[r²SCAN+rVV10] C10H10Br2O6 (Cc, no. 9): shortest H–O distance = 0.98 Å, shortest C–H distance = 1.09 Å, shortest C–O distance = 1.21 Å, NN C–C separation = 1.35 Å, shortest C–Br distance = 1.89 Å
[r²SCAN] CuNi3CaB (P6/mmm, no. 191): shortest Ni–B distance = 2.00 Å, shortest Ni–Cu distance = 2.49 Å, shortest Ca–Ni distance = 2.87 Å, shortest Ca–Cu distance = 2.92 Å
[r²SCAN+rVV10] C12H16O6 (P-1): shortest C–H distance = 1.09 Å, shortest C–O distance = 1.20 Å, NN C–C separation = 1.49 Å
[r²SCAN] LaRhAl (P-62m): shortest Rh–Al distance = 2.67 Å, shortest La–Rh distance = 3.00 Å
[r²SCAN] Pd8In2P (Immm): shortest Pd–P distance = 2.28 Å, shortest Pd–In distance = 2.76 Å, NN Pd–Pd separation = 2.77 Å
[r²SCAN] PuCdRb2O6 (Fm-3m, no. 225): shortest Pu–O distance = 1.97 Å, shortest Cd–O distance = 2.28 Å, shortest Rb–O distance = 3.01 Å
[r²SCAN] Tm5ErN6 (C2/m, no. 12): shortest Tm–N distance = 2.39 Å, shortest Er–N distance = 2.40 Å
[r²SCAN+rVV10] La4GeTe3 (Cmmm, no. 65): shortest La–Ge distance = 3.06 Å, shortest La–Te distance = 3.22 Å
[r²SCAN] Rh3Dy2Si5 (C2/c, no. 15): shortest Rh–Si distance = 2.35 Å, shortest Dy–Si distance = 2.97 Å
[r²SCAN] ScAuGeS3 (Cmcm, no. 63): shortest Au–S distance = 2.33 Å, shortest Ge–S distance = 2.51 Å, shortest Sc–S distance = 2.58 Å
[r²SCAN+rVV10] NbNaCsBr6 (P-31c, no. 163): shortest Nb–Br distance = 2.58 Å, shortest Na–Br distance = 2.90 Å, shortest Cs–Br distance = 3.56 Å
[r²SCAN] CuBaGe (Pnma, no. 62): shortest Cu–Ge distance = 2.39 Å, shortest Ba–Cu distance = 3.28 Å